First-principles data

When HfZr2TiN4 (Cmmm) is calculated with DFT-PBEsol, the atomic volume is 11 Å³/atom.
When monoclinic InGa2AlAsSb3 (Cm, #8) is calculated with DFT-HSE06, the mh* (harmonic average over directions) is 0.117 m0 and the excess enthalpy over a mechanical mixture of Cm Ga3AlAsSb3 and Cm In3AlAsSb3 is -11.36 meV atom⁻¹.